DFT results

| formula | system | functional | remark | Bader charge of Zn (ground state) [e] | Bader charge of Zn (with the core hole, counting its charge) [e] |
|---|---|---|---|---|---|
| clean amorphous InGaZnO<sub>4</sub> | surface Zn atom (bonded to 3 O, and to O of the adsorbate; 1.6 Å below the adsorbate-free surface's top heavy atom) beside reacted HCOOH (split into CHO2 (on In and Zn) and H (on O)), θ = 0.86 nm⁻² | r²SCAN on r²SCAN+rVV10 geometries | one small patch, and a learned potential made the glass; other products may be lower | 1.33 | 1.92 |
| pristine (10-10)-oriented slab of wurtzite-phase ZnO | surface Zn atom (bonded to 3 O, and to N of the adsorbate; level with the adsorbate-free surface's top heavy atom; Zn-O 1.94 to 2.06 Å, Zn-adsorbate N 2.03 Å) beside the adsorbed product of the step Hf(NMe2)4 → Hf(NMe2)3* + NMe2*, θ = 0.75 nm⁻² | r²SCAN on r²SCAN+rVV10 geometries | the product may have lower forms | 1.23 | 1.79 |